DFT results

At the DFT-PBEsol level, AlLu2O6Sc (space group No. 148) (R-3 order with 36% unlike pairs) shows an energy relative to the R-3 order with 73% unlike pairs of 53.22 meV/atom.